CaRhPt intermetallic (Imma) by DFT (r2SCAN) => K_0 145 GPa
Cs2PbThS4 (P2/m) by r2SCAN+rVV10 => K_0 41 GPa
Ta3W2Ru (P4/mmm) by DFT (r2SCAN) => K_0 265 GPa
C₁₁H₁₃NO (P2₁) by r2SCAN+rVV10 => K_0 12 GPa
LaRh₂GeN (Cmcm) by DFT (r2SCAN) => K_0 168 GPa
(O₂)Mn₂F₉ (C2/c) by r2SCAN+U+rVV10 => K_0 32 GPa
HfRh₃Al₂ intermetallic (P4/mmm) by DFT (r2SCAN) => K_0 206 GPa
barium rhodium silicide BaRh₂Si₂ (I4/mmm) by DFT (r2SCAN) => K_0 77 GPa
CaMn3(P2O7)2 (P21/c) by r2SCAN+U => K_0 91 GPa
yttrium gallium germanide YGa₂Ge (P4/mmm) by DFT (r2SCAN) => K_0 76 GPa
Al₅As₃Se₃ (Pmm2) by DFT (r2SCAN) => K_0 52 GPa
lithium niobium oxide Li₅NbO₅ (C2/m) by DFT (r2SCAN) => K_0 108 GPa
palladium diantimonide (Pnnm) by DFT (r2SCAN) => K_0 93 GPa
MgPd8Cu2 (C2/m) by DFT (r2SCAN) => K_0 164 GPa
Cu₂SiSe₄ (I4̄2m) by DFT (r2SCAN) => K_0 41 GPa
RhSbSe (P2₁3) by DFT (r2SCAN) => K_0 122 GPa
YScIr4 (F-43m) by DFT (r2SCAN) => K_0 224 GPa
Hf₄RhAu intermetallic (P4/mmm) by DFT (r2SCAN) => K_0 150 GPa
Ba₃InAlSn₂ intermetallic (Imm2) by DFT (r2SCAN) => K_0 33 GPa
BaCaMgAsP (Cmc2₁) by r2SCAN+rVV10 => K_0 46 GPa
MnNiRuSn intermetallic (F4̄3m) by DFT (r2SCAN) => K_0 177 GPa
yttrium iridium zinc germanide Y₂Ir₄ZnGe₃ (P4̄m2) by DFT (r2SCAN) => K_0 171 GPa
V4GaC2S (P-6m2) by DFT (r2SCAN) => K_0 194 GPa
Lu2AlSi2 (Immm) by DFT (r2SCAN) => K_0 100 GPa
gadolinium ruthenium phosphide Gd₅Ru₁₉P₁₂ (P6̄2m) by DFT (r2SCAN) => K_0 220 GPa
Ti₄AsTe₅ (C2/m) by DFT (r2SCAN) => K_0 53 GPa
SrHfO3 (R-3) by DFT (r2SCAN) => K_0 128 GPa
vanadium nickel germanide V₆NiGe (Pm3̄) by DFT (r2SCAN) => K_0 200 GPa
titanium germanide Ti₂Ge (Pnma) by DFT (r2SCAN) => K_0 130 GPa
LaRuPF (P4/nmm) by DFT (r2SCAN) => K_0 131 GPa
Sr₂Ti₆O₁₁N₂ (Cm) by DFT (r2SCAN) => K_0 141 GPa
Mg₂CuGa₈ intermetallic (P4/mmm) by DFT (r2SCAN) => K_0 64 GPa